Simulation summary

Task: estimate the r2SCAN shifted to the HSE06 gap result for Sr2CeN2Cl2 (space group I4/mmm).
Answer: refractive index at 589 nm (across c) 2.41 and refractive index at 589 nm (along c) 1.99

Q: What does r²SCAN give for Zr2IrZn6 (space group P-3m1, No. 164)?
A: The plasma frequency is 2.97 eV, the rms Fermi velocity is 3.73 ×10⁵ m/s, the resistivity times mean free path is 22.4 ×10⁻¹⁶ Ω m², the lowest plasma frequency is 2.46 eV, the highest plasma frequency is 3.78 eV and the resistivity times mean free path along best axis is 14.0 ×10⁻¹⁶ Ω m².

Task: estimate the HSE06 result for KGdTa2O7 (space group P4/mmm, No. 123).
Answer: computed least direct gap 3.63 eV and computed band gap with spin-orbit coupling 3.62 eV

Q: What does r²SCAN give for Sc2GaSi (space group P21/m)?
A: The interband ε2 (0.5 eV) is 28, the interband ε2 (0.75 eV) is 31, the interband ε2 (1 eV) is 19, the interband ε2 (1.25 eV) is 14, the interband ε2 (1.5 eV) is 14 and the interband ε2 (2 eV) is 13.

Task: estimate the r²SCAN result for MoMnCo (space group Imma, No. 74).
Answer: resistivity times mean free path along worst axis 14.6 ×10⁻¹⁶ Ω m²

Q: What does r2SCAN+rVV10 give for C11H13N5O4 (space group P2_1, No. 4)?
A: The computed least direct gap is 3.83 eV.

Q: What does r²SCAN give for Ca6Al7 (space group R-3m, No. 166)?
A: The states at the Fermi level per eV per atom of its element (Ca 3d) is 0.53 and the states at the Fermi level per eV per atom of its element (Al 3p) is 0.38.

Q: What does r²SCAN give for Co2RuIr9 (space group P4/mmm, No. 123)?
A: The net moment is 0.00 μB/atom.